Computed values

Calculations on MnO [Pmc21] with PBEsol yield a magnetization M of 0.0 μB per atom.
As measured, ScN (rock-salt, Fm-3m) has a smallest direct gap of 2.1 eV. With r2SCAN, we obtain for ScN [P63/mmc] a calculated min. direct gap of 0.372 eV.